DFT results

ZrNbCN [R3m], under an applied pressure of 10 GPa; PBE; (V − V_0)/V_0: -3.444 %
NbB2 [P6/mmm], under an applied pressure of 16 GPa; PET-OMat-S (machine-learned potential); mean atomic volume: 8.9 Å³/atom
rock-salt TiO; PBEsol; compression modulus: 249 GPa
ZnCdS2 [P-4m2], biaxial ε_∥ = +1.5%, (001) plane; MACE-MPA-0 (machine-learned potential); energy difference ΔE with respect to the unstrained lattice: 1.989 meV atom⁻¹; average in-plane stress (tensile positive): 0.914 GPa